First-principles data

Crystal  Space group  Case  Theory  Remark  Surface formation energy [J m⁻²]
MgZn2Se2S  Cmc21, No. 36  (310) surface  r2SCAN+rVV10  -  0.56
Pb2Se5  P1, No. 1  (001) surface  r2SCAN+rVV10  may be polar  0.33
ZrCrSi  Pnma, No. 62  (110) surface  DFT-r2SCAN  -  2.17
TaSi15B8P8  C2, No. 5  (11-1) surface  DFT-r2SCAN  may be polar  1.59
WMo  Cmmm, No. 65  (010) surface  DFT-r2SCAN  -  3.28
W3Si4  I4/mmm  (112) surface  DFT (LDA)  -  2.85
HfNi4Pd  F-43m, No. 216  (111) surface, no spin  DFT-PBEsol  -  2.46
Sr2ThO4  Pbam, No. 55  (010) surface  DFT-r2SCAN  -  0.88
defect stannite ZnGa2Se4  -  (110) surface  r2SCAN+rVV10  may be polar  0.89
YRh5  P6/mmm, No. 191  (11-22) surface  DFT-r2SCAN  -  2.04
Na2TlGdCl6  P21, No. 4  (001) surface  DFT-r2SCAN  -  0.18
La2Sc2O  P4/mmm, No. 123  (001) surface  r2SCAN+rVV10  -  1.00